We ran MACE-MPA-0 (machine-learned potential) on bismuth cobaltite (No. 161) (+2% biaxial (0001) strain at constant perpendicular cell length) and found that its energy relative to the unstrained cell is 6.350 meV/atom and its mean in-plane stress, positive in tension is 3.994 GPa.

When InAlP2 (P-4m2) (-0.5% biaxial strain in the (001) plane) is calculated with GFN1-xTB (tight binding), the energy relative to the unstrained cell is 0.326 meV/atom and the mean in-plane stress, positive in tension is -0.441 GPa.